First-principles data

Calculations on Ga3ZnBa (space group #119) with vdW-DF2 yield a D(E) averaged from about 0.2 eV below to about 0.2 eV above E_F of 0.433 states/eV per atom.
Calculations on Sn2Ge4SiC (space group #42) with r2SCAN (remark: doubtful: the cell and its end members may not have kept one structure) yield an enthalpy of mixing ΔH_mix from the Pmm2 end members SnGe2C and SnGe2Si of -26.77 meV/atom.